| Crystal | Symmetry | Case | Functional | Result |
|---|---|---|---|---|
| Mn6InSnC2 | P4/mmm | - | SevenNet-0 (machine-learned potential) | elastic tensor component C44 37.84 GPa |
| CrNiTe2 | P-3m1 | uniaxial strain ∥ [11-20]: +3%, transverse dimensions constant | GGA-PBEsol | density of electronic states g(E) within roughly 0.2 eV on either side of the Fermi level 0.699 states/eV per atom; average v_F 3.803 10⁵ m/s; spin polarisation of the electronic states near the Fermi level 29.53 %; maximum local spin moment 2.898 Bohr magnetons; total energy per atom referenced to zero strain 6.740 meV/atom; uniaxial stress (tension positive) 3.680 GPa |